Calculated properties

[PBEsol on r²SCAN+rVV10 geometries] a free-standing (110) film of 8 cation layers cut from monoclinic (P21/c) HfO2, with 5 H2O taken up on each face per 38 Å² cell (remark: the same calculation in r2SCAN+rVV10 missed its lab check): specific surface energy (mean of both faces, relative to the crystal and free H2O at 0 K) = -0.94 J m⁻², mean H2O uptake energy per molecule, relative to the adsorbate-free film (negative if downhill) = -1.169 eV
[one-shot HSE06 on r²SCAN+rVV10 orbitals and geometries] unsupported 6-cation-layer ZrO2 (011) slab cleaved from the monoclinic P21/c phase, uncovered surfaces (remark: not checked against measurements): specific surface energy (mean of both faces) = 1.48 J m⁻², total energy relative to the bulk m-phase (P21/c) = 584.5 meV per cation
[r²SCAN on r²SCAN+rVV10 geometries] unsupported 5-cation-layer Hf0.5Zr0.5O2 (-111) slab cleaved from the monoclinic P21/c phase, Hf/Zr in alternate layers, double-sided adsorption, 3 HCl per side, cell area 44 Å² (remark: not checked against measurements): specific surface energy (mean of both faces, relative to the crystal and free HCl at 0 K) = -0.24 J m⁻², energy with respect to the bulk monoclinic (P21/c) phase and isolated HCl at 0 K = -66.1 meV per cation, mean HCl uptake energy per molecule, relative to the adsorbate-free film (negative if downhill) = -1.315 eV